Simulation summary

LiNbO3-type TiMgO₃ in R3c, gap: G0W0; the Bethe-Salpeter equation (on r2SCAN's bands, from G0W0's gap); theoretical energy of the lowest optically active exciton (with E_g from G0W0) 4.95 eV
orthorhombic Al₂MgSiN₄ in Pmn2₁; rev-vdW-DF2; average volume per atom 11 Å³ per atom
Zr2Zn in I4/mmm; r2SCAN; principal plasma energy ratio ħω_p,mid/ħω_p,max 1; solar absorptance of a flat surface 43 %; daylight transmittance at a film thickness of 200 nm 0.00 %; plasmonic FOM (−Re ε/Im ε) at 555 nm 0.00; reflectance at 555 nm 56 %; 555 nm reflectivity contrast between light polarizations 1 points
tetragonal PbY₂Te in I4₁/amd; r2SCAN+rVV10; ρ_calc 7.09 g/cc; energy relative to the most stable decomposition products -25 meV per atom; E_coh per atom 4.80 eV/atom; density of states at the Fermi level 0.14 per eV per atom
trigonal Sr₂H₂Te in P3̄m1; HSE06; theoretical smallest direct gap 2.82 eV; theoretical band gap including spin-orbit coupling 2.05 eV
orthorhombic Ni₄Zr₃Ge₄ in Immm; r2SCAN; bulk modulus B_0 167 GPa
rhombohedral MoV₃O₆ in R3; HSE06; theoretical E_g 1.5 eV
CdIn2SnAs4 in I-42m; r2SCAN+rVV10 (remark: only rough, in a semimetal); principal plasma energy ratio ħω_p,mid/ħω_p,max 0.89
orthorhombic GaPrTe₂(011) slab in Pmc2₁; r2SCAN+rVV10 (remark: perhaps lowered by a distortion); E_surf 0.6 J/m2
tetragonal CrSr₂O₃Cl in P4/nmm; r2SCAN+U; heat of formation -2.8 eV/atom
La4Ga6O15 in Ima2; r2SCAN; static k value 21
monoclinic TiMnSm₂O₆ in P2₁/c; Slack's formula on r2SCAN+U's elastic constants; κ_L (Slack, 300 K) 5.6 W/(m K)
monoclinic Hg₄Ag₅P₈Cl₅ in C2/m; r2SCAN+rVV10; ρ_calc 6.11 g/cc; energy relative to the most stable decomposition products -19 meV per atom; E_coh per atom 2.83 eV/atom
KNaTe in Pnma; HSE06; theoretical smallest direct gap 2.82 eV
LiGaS2 in Pna21, temperature: 300, mass of: Li, mass: 63.5; Boltzmann equation in r2SCAN, with Li's mass set to 63.5; Tr(κ_ph)/3 at T = 300 K from the phonon Boltzmann equation at the r2SCAN level, with one atomic species assigned a different mass 6.37 W/(m K); largest eigenvalue of κ_lat (r2SCAN, phonon BTE, T = 300 K, one element's mass altered) 6.86 W/(m K); r2SCAN BTE phonon thermal conductivity κ_ph in the direction of poorest heat conduction at 300 K, with one element assigned a different mass 6.01 W/(m K); κ_lat anisotropy ratio (max/min) at 300 K from the r2SCAN phonon BTE with mass substitution on a single element 1.14; orientationally averaged lattice thermal conductivity κ_l at 300 K with monoisotopic elements and mass substitution on one species (Peierls–Boltzmann equation, r2SCAN) 6.54 W/(m K); average phonon linewidth-to-frequency ratio at 300 K from the r2SCAN Boltzmann transport equation with the mass of one element modified 1.54 %
tetragonal InCaN in P4/nmm; r2SCAN+rVV10; bulk modulus B_0 80 GPa